- C1 Ge1 Mo2 (P-6m2): r2SCAN (remark: without LO-TO splitting) ω<sub>max</sub>(Γ) 569 1/cm